Simulation summary

monoclinic CaWO$_4$ (calcium wolframate) (C2/c); r2SCAN; bulk modulus: 93 GPa; vs measured: CaWO4 (I41/a): bulk modulus 78 GPa
tetragonal Ta$_5$Be$_2$As (I4/mcm); r2SCAN; volume: 15.0 Å³/atom
(11-2) monoclinic Sr$_2$GeSe$_4$ surface (P2$_1$/m); r²SCAN+rVV10; surface energy: 0.47 J/m2
tetragonal Cu$_{16}$Zn$_7$FeSn$_8$S$_{32}$ (I-4); r2SCAN; formation energy: -0.56 eV/atom